When cubic SrTiO3 [Pm-3m] (-1% uniaxial strain along [110]) is calculated with rSCAN, the strain energy per atom is 1.246 meV/atom and the σ (uniaxial, tension positive) is -3.063 GPa.
When berndtite (tin(IV) sulfide) [P3̄m1] (biaxial ε_∥ = -3.6%, (0001) plane) is calculated with revPBE+D3(BJ), the strain energy per atom is 28.52 meV/atom and the ⟨σ_∥⟩ (tension positive) is -6.269 GPa.
We ran DFT (PBEsol) on trigonal ordered Sn₀.₁₂₅Ge₀.₇₅Si₀.₁₂₅ [P3m1] (ε_[0001] = +3%, uniaxial) and found that its strain energy per atom is 8.543 meV/atom and its σ (uniaxial, tension positive) is 3.849 GPa.
We ran DFT (PBE) on CuPt-type In₀.₅Ga₀.₅As (biaxial ε_∥ = -1%, (0001) plane) and found that its strain energy per atom is 1.970 meV/atom and its ⟨σ_∥⟩ (tension positive) is -1.202 GPa.
We ran DFT (PBEsol) on O3-NaRhO₂ (ε_biax = +3% in the (0001) plane, all other strains zero) and found that its strain energy per atom is 20.49 meV/atom and its ⟨σ_∥⟩ (tension positive) is 10.05 GPa.
We ran PBE+D3(BJ) on rhombohedral BeGeS₃ [R3m] (ε_biax = -2.4% in the (0001) plane, all other strains zero) and found that its strain energy per atom is 18.03 meV/atom and its ⟨σ_∥⟩ (tension positive) is -6.705 GPa.
We ran MACE-MPA-0 (machine-learned potential) on Hf2PtNiSn2 [R3m] (+1.5% biaxial strain in the (0001) plane, other dimensions held) and found that its strain energy per atom is 8.753 meV/atom and its ⟨σ_∥⟩ (tension positive) is 4.433 GPa.
We ran PET-OMAD-S (machine-learned potential) on rhombohedral CoAuSi₄ [R3̄m] (biaxial ε_∥ = +0.8%, (101̄0) plane) and found that its strain energy per atom is 1.053 meV/atom and its ⟨σ_∥⟩ (tension positive) is 1.482 GPa.